At the MACE-MPA-0 (machine-learned potential) level, a cobalt-for-palladium substitution (next to 4 Pd, 3 Zn and 4 Zr) in Zr2Pd4ZnAl (space group P-3m1, #164) (1/16 substitution) shows a substitution energy of 0.94 eV.
At the r2SCAN level, a (110) slab of ZrCd (space group P4/nmm, #129) (8.7-Å-thick slab) shows a work function of 3.69 eV.
According to MN15-L, MoVPt2Se8 (space group P2, #3) (remark: doubtful) has a density of states within about 0.4 eV of the Fermi level of 0.326 states/eV per atom, a spin polarisation near the Fermi level of -14.51 % and a largest spin moment on one atom of 1.860 μB.
According to PBEsol+D3(BJ), a silicon-for-gallium substitution (site 2 of 2) in Ga3AlAs4 (space group Pmm2, #25) (16.7% Si substitution) has a calculated widest gap near the Fermi level of 0.556 eV and a calculated gap between filled and empty levels of 0.000 eV. Experimentally, Ga0.75Al0.25As (alloy, F-43m) has a band gap of 1.81 eV (film, 300 K, direct, reflectivity).
At the PBEsol+DMFT level, a (110) slab of L21 ZrCo2Al (4.2-Å-thick slab) shows a largest lasting moment of a d shell in the paramagnet of 0.168 μB, a largest instantaneous moment of a d shell of 1.413 μB and a mass enhancement of the quasiparticles of 1.311.
At the PET-OMat-S (machine-learned potential) level, V2NbTa2C5 (space group I4/mmm, #139) shows a shear modulus (Hill average) of 176.1 GPa, a Young's modulus (Hill average) of 440.2 GPa, an elastic constant C11 of 530.8 GPa, an elastic constant C12 of 221.0 GPa, an elastic constant C13 of 139.7 GPa and an elastic constant C33 of 583.3 GPa.
According to PBEsol, WAs (space group I41md) has an energy of formation of 0.11 eV/atom.
According to PBEsol, a (001) slab of AuAl8 (space group I4/mmm, #139) (8.0-Å-thick slab) has a density of states within about 0.2 eV of the Fermi level of 0.457 states/eV per atom.
According to HSE06, the (110) surface of FeN4 (space group P-1) (3.6 Å film) has an electron affinity of 4.11 eV.
At the PBEsol level, a neutral cobalt vacancy defect (site 1 of 2) in Ti5Co4Pd (space group P4/mmm, #123) (40-atom supercell, referenced to the pure elements) shows a defect formation energy of 1.33 eV.
At the evGW0@r2SCAN level, a boron-for-nitrogen substitution in pyrite-type SiN2 (1/16 substitution) shows a calculated widest gap near the Fermi level of 3.249 eV and a calculated gap between filled and empty levels of 1.320 eV.
According to HSE06, InAl3Sb3As (space group P1, #1) has a volume of 29.0 Å³/atom.
At the r2SCAN+SOC level, Ba3Se2Po (space group P-3m1) (remark: doubtful: it includes the strain energy of another functional's geometry) shows an energy of formation of -2.16 eV/atom.
According to r2SCAN+D3(BJ), the (11-20) surface of Lu2O2Se (space group P63/mmc) (5.6 Å film) has an ionization energy of 5.21 eV.
According to LDA, the (100) surface of V4Rh5 (space group I4/mmm) (8.0 Å film) (remark: doubtful: it includes the strain energy of another functional's geometry) has a surface energy of 3.14 J/m2.
According to LDA (VWN), a (110) slab of L21 ScPd2Ga (20.0-Å-thick slab) has a density of states within about 0.2 eV of the Fermi level of 0.537 states/eV per atom.
At the HSE06 level, a thin (010)-oriented layer of Cs2HOCl (~9 Å thick, indexed on the ordered crystal's axes, outermost Cs replaced by Tl) shows a calculated band gap of 4.61 eV.
At the PBEsol level, HfAuCuIn (space group F-43m) (remark: without LO-TO splitting) shows a top optical phonon of 142 cm-1.
According to HSE06, a neutral Si-on-C antisite (site 6 of 7) in Si5C7 (space group Pmm2) (48-atom cell) has a density of states within about 0.4 eV of the Fermi level of 0.095 states/eV per atom.
At the r2SCAN level, a (11-20) slab of KNaCd2Sb2 (space group P-3m1, #164) (7.2-Å-thick slab) shows an electron affinity of 3.65 eV.
According to r2SCAN+rVV10, a (101) slab of Ta4PtNi (space group P4/mcc, #124) (3.9-Å-thick slab) has a work function of 4.46 eV.
According to r2SCAN, Ba2N2F (space group C2/c) has a density of states within about 0.2 eV of the Fermi level of 0.369 states/eV per atom.
According to rSCAN, SnHfSi2O7 (space group C2, #5) has a calculated widest gap near the Fermi level of 3.410 eV and a calculated gap between filled and empty levels of 3.410 eV.
At the MS-PBEl level, the (100) surface of Hf2RuGe2 (space group P4/mbm) (12.8 Å film) shows a work function of 3.98 eV.